{"formula": "CoNi2", "case": "(0001) film, about 12 Å thick ({111} on the underlying cubic axes), with Pt for the outermost Ni", "xc": "PBEsol+SOC", "magnetic moment per atom [μB/atom]": 0.87}